RPBE gives a defect pair of an interstitial F atom and an interstitial F atom (F_i–F_i) in diamond-cubic germanium [Fd-3m] (at the measured lattice, charge 0, C2h symmetry) (remark: the cell may be too small) a bond length F-Ge (the shortest at the defect, 64-site cell, one k-point) of 2.001 Å and a bond length F-Ge (the 2nd shortest at the defect, 64-site cell, one k-point) of 2.001 Å.